{"compound": "CaRhSi", "space_group": "P4/nmm", "system": "(101) surface, 14.0 Å film", "method": "MACE-MPA-0 (machine-learned potential)", "surface formation energy [J/m²]": 1.02}
{"compound": "Ca₂HfPt₄Ga₃", "space_group": "P-4m2, no. 115", "system": "neutral Hf self-interstitial (Hfᵢ), 30-atom simulation cell, with respect to the elemental phases", "method": "HSE06 hybrid DFT", "remark": "doubtful: it includes the strain energy of another functional's geometry", "energy of formation [eV]": 2.71}